DFT results

Task: estimate the r²SCAN+D3(BJ) result for a Se-for-Cl substitution in triclinic Hg₃As₂Cl₂ (space group No. 2) (1/10 substitution) (remark: doubtful).
Answer: substitution energy 1.37 eV

Q: What does r²SCAN give for monoclinic Ag₈Ga₃ (space group No. 12)?
A: The formation energy per atom is 0.02 eV/atom.

Task: estimate the PET-OMAD-S (machine-learned potential) result for a neutral Se interstitial in Sc4BiSe3 (space group Pmmm) (32-atom cell, from the pure elements).
Answer: formation energy 2.04 eV

Q: What does GGA-PBEsol give for a (101̄0)-oriented surface of NiAs-type NbS (slab thickness = 8.5 Å)?
A: The near-Fermi-level density of states (DOS, window half-width ≈ 0.2 eV) is 0.599 states/eV per atom.

Q: What does GGA-PBEsol give for rhombohedral Sc₂InS (space group No. 160)?
A: The elastic tensor component C13 is 56.48 GPa, the elastic tensor component C33 is 148.6 GPa, the elastic tensor component C44 is 53.98 GPa, the isotropic Poisson ratio (VRH) is 0.256, the longitudinal sound velocity v_l (polycrystalline) is 5.449 km s⁻¹ and the polycrystalline shear wave velocity is 3.122 km s⁻¹.

Task: estimate the r²SCAN result for tetragonal Ti₂TaGe₂ (space group No. 127).
Answer: near-Fermi-level density of states (DOS, window half-width ≈ 0.2 eV) 0.413 states/eV per atom

Task: estimate the r²SCAN result for a (110)-oriented surface of cubic MgFeRhPt (space group No. 216) (slab thickness = 4.3 Å).
Answer: net spin moment 1.08 μB/atom

Task: estimate the r²SCAN result for a neutral interstitial C atom in triclinic Ba₂AgCu (space group No. 2) (32-atom cell, chemical potentials of the pure elements).
Answer: formation energy 1.31 eV

Task: estimate the GGA-PBEsol result for tetragonal V₄WRu (space group No. 123).
Answer: lowest zone-center optical phonon frequency (negative if imaginary) 89.73 1/cm

Task: estimate the HSE result for a (101)-oriented surface of tetragonal Zr₂N₂O (space group No. 139) (slab thickness = 11.3 Å).
Answer: calculated energy gap 3.10 eV

Q: What does MACE-MPA-0 (machine-learned potential) give for a neutral Ag antisite on the Cu site in L12 AgCu₃ (Ag-rich case, periodic cell with 32 atoms)?
A: The formation energy is 0.32 eV.

Task: estimate the r²SCAN+D3(BJ)+SOC result for rhombohedral GaGeSb (space group No. 166).
Answer: near-Fermi-level density of states (DOS, window half-width ≈ 0.2 eV) 0.064 states/eV per atom